Simulation summary

Crystal; Space group; Method; Remark; Heat of formation [eV per atom]
Ca2CdO3; P-3m1; DFT-PBEsol; -; -2.42
Rb3RhF6; No. 164; DFT (LDA); doubtful: it includes the strain energy of another functional's geometry; -2.46
V6Pd3Ni2Ag; No. 12; DFT-PBEsol; -; -0.09
Mg3AuZn2; No. 123; DFT-r2SCAN; -; -0.26
V4In2CN; P-3m1; MACE-MPA-0 (machine-learned potential); -; -0.50
Hf8Sb3As; No. 38; DFT-r2SCAN; -; -0.54
YAuSi; No. 186; optB88-vdW; doubtful: it relaxed to a cell whose proportions differ from the given one's by over 8%; -0.83
TiAl5; No. 65; DFT-HSE06; doubtful: it includes the strain energy of another functional's geometry; -0.21